DFT results

the reaction cyclo[C(CH2CH3)CH2CHCHCHCH]* → PhEt* + H* on Ru(10-11) (PhEt: ethylbenzene) was studied in r²SCAN+rVV10//rev-vdW-DF2 (remark: not checked against measurements), where its reaction energy relative to isolated adsorbed species, without coadsorbate interactions equals -0.87 eV. a T-phase (P42/nmc) HfO2 (100) film with 8 layers of metal ions and vacuum on both sides (indexed with a = 3.6 Å, b = 3.6 Å, c = 5.2 Å, coverage of 1 H2O per 37 Å² on each surface) was studied in r²SCAN+rVV10 (remark: not checked against measurements; it may have no barrier to the lower form; sensitive to the arrangement of H; only metastable), where its mean M–(μ_3-O) bond distance on the face with the higher vacuum energy level equals 2.08 angstrom, its mean QTAIM charge of O coordinated by 3 cations at the surface with the higher vacuum level equals -1.31 e, its average bond length d of OH with 1 cation neighbor on the higher-vacuum-level side equals 1.95 angstrom and its average partial charge (Bader) on OH attached to 1 cation on the face where the vacuum level is higher equals -0.63 e. Within DLPNO-CCSD(T)/CBS//B3LYP-D4 plus ωB97M-V/SMD solvation, HF2⁻-mediated cleavage of the Si-O bond of Si(OH)2F-OH in water (plus 3 explicit H2O, etchant conc. 1 M, proceeding associatively) (remark: this method missed its lab check) is found to have a ΔG_PC relative to isolated reactants (T = 25 °C) of -19.1 kJ mol⁻¹. Within PBE0-D3(BJ), the gas-phase reaction Si(OiPr)4 → Si(OH)(OiPr)3 + propene is found to have an absolute value of the TS imaginary frequency of 1589 1/cm, a length of the C-H bond being cleaved at the first-order saddle point of 1.274 angstrom, a length of the O-C bond being cleaved at the first-order saddle point of 2.112 angstrom and a d_TS(O-H), forming bond of 1.412 angstrom. Within DD-PBE0 on HSE06 geometries, Sn on In's site next to a vacancy of In in bixbyite In2O3 in Ia-3 (charge -1, spin 1/2, on the In site with 6 O at a mean 2.18 Å and the In site with 6 O at a mean 2.19 Å, about C1 symmetry, nucleus: Sn with 6 O at 1.99 to 2.15 Å, part of the defect, 5.36 Å from the atom with the most spin) (remark: this charge is never the stable one; the isotropic part lacks core polarization) is found to have a Fermi contact term of the ¹¹⁹Sn hyperfine interaction of 0.99 MHz and an A_dip(¹¹⁹Sn) (A∥ = A_iso + 2A_dip) of -0.21 MHz. Within HSE06 ΔSCF on r²SCAN geometries, a Zn atom (with a share of the trapped electrons; neighbours O at 1.91, 1.98 and 2.08 Å; nearest metal Zn at 2.61 Å; 4.59 Å from the defect) at interstitial H (charge -1; as a hydroxyl; nearest metals In at 2.5 Å, In at 2.6 Å, Zn at 2.6 Å, Zn at 2.8 Å and In at 2.9 Å) in amorphous InGaZnO_x (In/Ga/Zn molar ratio 1/1/2) (remark: not checked against measurements; a learned potential made the glass; metals trap two of the electrons, and in HSE06 such forms are almost never as stable as charge +1; without the cell's charged background, about 0.2 eV higher per unit of positive charge) is found to have a Zn 2p XPS binding energy shift vs. the mean over Zn atoms in the defect-free film of -0.28 eV. Within harmonic transition-state theory on rev-vdW-DF2, the reaction Mo(CO)5* → Mo(CO)4* + CO* on Si-terminated Mo3Si(110) (remark: this method missed its lab check on barriers; a bond is so stretched that an adsorbate may be little more than its pieces; the saddle is mainly another motion than the bond's breaking) is found to have a log₁₀ of the forward rate constant k_f (s⁻¹) at 200 °C of 9.7, a log₁₀ of the forward rate constant k_f (s⁻¹) at 300 °C of 10.3 and a log₁₀ of the forward rate constant k_f (s⁻¹) at 400 °C of 10.7. one Pt atom on a free-standing trigonal-prismatic (1H) NbS2 monolayer missing one S atom from its upper face (adsorption site on approach from below) was studied in rev-vdW-DF2 (remark: the same calculation in r2SCAN+rVV10 missed its lab check), where its height relative to the layer mid-plane (negative below) equals -1.94 angstrom. Within ωB97X-D3(BJ), BBr3 + SiCl2 → BBr2SiBrCl2 (insertion, gas phase) is found to have an entropy change from separated reactants to the transition state on the singlet potential energy surface at 298 K and 1 bar of -153.9 J/(mol K) and a ΔE_ZPE (singlet TS minus separated reactants) of 0.8 kJ mol⁻¹. Within transition-state theory on r²SCAN+rVV10, the reaction Ru(chd)(CO)3 → Ru(chd)(CO)2* + CO (Ru(chd)(CO)3 = tricarbonyl(1,3-cyclohexadiene)ruthenium) on O-terminated TiN(111) with 1 ML O on the sites of the next N layer and H on 1/3 of the O atoms (10 Pa gas pressure, 0.93 nm² cell) (remark: this method missed its lab check on sticking probabilities) is found to have an Arrhenius activation energy of the surface reaction starting from the adsorbed state at 250 °C of 1.70 eV, a log₁₀ of the Arrhenius prefactor for the surface reaction starting from the adsorbed state, in s⁻¹, at 250 °C of 14.6, a log10[k(250 °C)/s⁻¹] for the adsorbed precursor state reacting of -1.8, a decadic logarithm of the reverse reaction rate constant, k in s⁻¹, at 250 °C of 7.6 and a log10 of the reaction probability at 250 °C of -12.4. A Ga atom (bonded to 5 O; to 6 O without the defect; 2.25 Å from the defect) at interstitial H (charge -1; as a hydroxyl; nearest metals Ga at 2.2 Å, Ga at 2.3 Å, Ga at 2.6 Å, Zn at 2.7 Å and Ga at 2.8 Å) in amorphous InGaZnO4 (cooled at 270 K/ps) was studied in r²SCAN (remark: not checked against measurements; a learned potential made the glass; metals trap two of the electrons, and in HSE06 such forms are almost never as stable as charge +1; includes a lasting rearrangement of the glass; without the cell's charged background, about 0.2 eV higher per unit of positive charge; with the core hole its sign may differ), where its Ga 1s binding energy shift without final-state effects, relative to the Ga average in the defect-free film equals 0.50 eV and its Ga 1s binding energy shift without final-state effects, relative to the same atom in the absence of the defect equals 0.64 eV. Gadolinium substituting for carbon (Gd_C) in 3C-silicon carbide was studied in G0W0 from r²SCAN + r²SCAN relaxation energies (remark: a lower state may be missing; a charge may not be stable; a doubtful quasiparticle; not converged with the cell's size; not checked against measurements; 4f levels left out), where its (+2/+1) charge transition level above the VBM equals 1.82 eV. the reaction CH2C(C)CH* → CH2CC* + CH* on Al-terminated RuAl(100) was studied in r²SCAN+rVV10//rev-vdW-DF2 (remark: the same calculation in rev-vdW-DF2 missed its lab check), where its E_a from the adsorbed reactant equals 1.20 eV. Within LDA on r²SCAN+rVV10 geometries, a freestanding GaN thin film with (0001) orientation and 10 cation layers derived from the wurtzite structure (P63mc) (3 H⁺ on the negative surface balanced by as many OH⁻ on the positive surface, adsorbed in a 35 Å² (2×2) cell) (remark: not checked against measurements; sensitive to the arrangement of H) is found to have a vacuum level difference between the polar faces (positive minus negative) of 3.01 eV. Within HSE06, Mo on Si's site in diamond cubic Si in Fd-3m (in its lowest form at each charge) is found to have a defect relaxation volume for q = 0 of 6.1 Å3, a biaxial strain coefficient of the formation energy, (001) plane, tensile strain positive, charge state q = 0 of -47 meV/% and a ∂E_form/∂ε for [110] uniaxial loading with free lateral relaxation, tensile strain positive, charge 0 of -22 meV/%. The reaction O-H* + MoOCl4 → O-MoCl4(OH)* on amorphous WO3, OH coverage 4.1 nm⁻² (native WOx model) (10 Pa gas pressure, 1.46 nm² cell) was studied in transition-state theory on r²SCAN+rVV10 (remark: this method missed its lab check on sticking probabilities; one patch of a glass that a learned potential made; other bonds change too; the product can fall back, so it assumes a further step that takes 1 s; the saddle may be that of another motion; with estimated vibrations), where its log10 of net reaction events per site per second at 150 °C, disregarding competing reactions equals -11.1, its log10 of net reaction events per site per second at 250 °C, disregarding competing reactions equals -11.7, its log10 of net reaction events per site per second at 350 °C, disregarding competing reactions equals -12.1 and its log10 of net reaction events per site per second at 450 °C, disregarding competing reactions equals -12.4.